First-principles data

| compound | space group | theory | remark | ΔH_mix relative to AgTe3 (Im-3m) and AgSe3 (Im-3m) [meV/atom] |
|---|---|---|---|---|
| tetragonal AgTe2Se | I4/mmm, tetragonal | DFT (PBEsol) | doubtful: the cell and its end members may not have kept one structure | -27.14 |